First-principles data

a-SiO$_2$ surface at a coverage of 4.1 OH/nm², band of the Si-O stretch of OH bonded to Si (mixed with the bend of OH bonded to Si; motion of the slab's own bonds; the higher in wavenumber of 2 such; one mode per cell) at the reacting site before the step O-H* + SiMe3(OEt) → O-SiMe2(OEt)* + CH4, 1.5 nm² cell / DFT (PBEsol) (remark: one small patch, and a learned potential made the glass) / ⟨d⟩ of the stretching bonds 1.602 Å